First-principles data

Compound; Symmetry; Case; Functional; Remark; Result; expt.
NiAs-type scandium monotelluride; P63/mmc, hexagonal; ε_[1-100] = +2%, uniaxial; HSE06; -; atomic volume 25.6 Å3/atom; -
ScInS2; R-3m, rhombohedral; -; PET-MAD-S 1.6+D3(BJ) (machine-learned potential); -; "elastic stiffness constant C44 23.80 GPa; Hill-averaged Poisson ratio 0.268; polycrystalline longitudinal sound velocity 4.713 km s⁻¹; S-wave velocity of the polycrystalline material 2.655 km s⁻¹; Debye temperature from elastic wave velocities 311.8 K"; -
CuInTe2; Pmn21; -; GGA-PBEsol; -; "wavenumber of the lowest-lying optical phonon at the Brillouin zone centre (negative if imaginary) 38.15 cm-1; κl,avg (300 K) 5.393 W/mK; directionally averaged lattice thermal conductivity at 300 K without isotope scattering 5.441 W/mK"; CuInTe2 (chalcopyrite, I-42d): thermal conductivity = 4.9 W/(m K) (300 K)
AgAlSiSe4; I-4, tetragonal; -; GGA-PBEsol; -; bulk modulus K 36 GPa; -
Sr2CrNbO6; C2/m, monoclinic; pressure: 2 GPa; r2SCAN+rVV10; not the ground state; net magnetic moment μ 0.30 μ_B/atom; -
K4Pd2SO5; Cm; -; GGA-PBEsol; doubtful; "relative permittivity εr (electronic contribution, averaged over directions) 7.549; static refractive index n(0) averaged over directions 2.748"; -
RuSn2; I4/mcm, tetragonal; (100)-plane biaxial strain: +0.8%; HSE06; -; "density of states N(E) averaged over approximately EF ± 0.2 eV 0.460 states/eV per atom; total energy per atom referenced to zero strain 1.961 meV/atom; average in-plane stress (tensile positive) 2.074 GPa"; -
GaAl3P3Sb; Cm; -3% uniaxial strain along [010], other dimensions held; GFN1-xTB (tight binding); without LO-TO splitting; highest Γ-point phonon frequency 423 cm-1; -